Computed values

At the DFT-HSE06 level, Ir3 Nb1 [P63/mmc] shows a c33 of 733.2 GPa, a c44 of 188.9 GPa, an isotropic Poisson ratio (VRH) of 0.245, a longitudinal sound velocity v_l (polycrystalline) of 5.843 km/s, an aggregate shear-wave velocity V_S of 3.395 km/s and a Debye characteristic temperature from elastic data of 458.9 K. At the PBEsol+SOC level, Co1 Ti1 [Pm-3m] (-2% (110) biaxial strain) shows a density of states within about 0.2 eV of the Fermi energy of 1.186 states/eV per atom, a maximum site-projected spin moment of 0.609 μ_B and a largest absolute orbital contribution to an atom's magnetic moment of 0.022 μ_B. According to DFT-r2SCAN, Ag1 Al5 Co1 Cu1 [P3m1] has a density of states within about 0.2 eV of the Fermi energy of 0.296 states/eV per atom. At the PET-MAD-S 1.6 (machine-learned potential) level, Cd1 N2 Si1 [P-6m2] (remark: doubtful: it includes the strain energy of another functional's geometry) shows an E_f of 0.97 eV per atom.